{"compound": "bilayer ZrTe2", "method": "r²SCAN+rVV10", "normal stiffness K_n [GPa/nm]": 57.5, "shear stiffness K_s [GPa/nm]": 21.6, "gap between the layers' outermost nuclei [Å]": 3.21}
{"compound": "interface of ZnO with Mg₀.₂₅Cd₀.₁₂₅Zn₀.₆₂₅O, strained to GaN (101̄0)", "method": "HSE06+SOC", "band offset CBM(second layer) − CBM(first layer) [eV]": 0.00405, "calculated band gap E_g of the first layer [eV]": 2.47, "calculated band gap E_g of the second layer [eV]": 2.71}
{"compound": "P4/nmm LaOF(100) on P21/c TaON(111)", "method": "r²SCAN+rVV10 with HSE06 band edges", "band offset VBM(film) − VBM(substrate) [eV]": -1.34, "band offset CBM(film) − CBM(substrate) [eV]": 1.97}
{"compound": "cubic LiBr(110) deposited on tetragonal CuGaS₂(101), lattice match 2", "method": "r²SCAN+rVV10", "W_sep [J m-2]": 0.401, "shortest distance across the interface [Å]": 2.41, "potential step due to the interface dipole [eV]": -1.12}
{"compound": "cubic Cs₂TeBr₆(111) deposited on orthorhombic TlI(001)", "method": "r²SCAN+rVV10", "W_sep [J m-2]": 0.273, "shortest distance across the interface [Å]": 3.50, "potential step due to the interface dipole [eV]": -0.457}
{"compound": "hexagonal TaB₂(0001) deposited on hexagonal Re(0001)", "method": "r²SCAN+rVV10", "W_sep [J m-2]": 5.80, "shortest distance across the interface [Å]": 2.61, "V_CPD [eV]": -0.192}
{"compound": "Ca2Ga2Se2S3", "space_group": "P-3m1", "system": "(0001) surface", "method": "r²SCAN", "surface energy per unit area [J m-2]": 0.03}
{"compound": "NiAl(110)/tetragonal zirconia-structured HfO₂(101) interface", "method": "r²SCAN+rVV10", "interfacial distance [Å]": 1.68}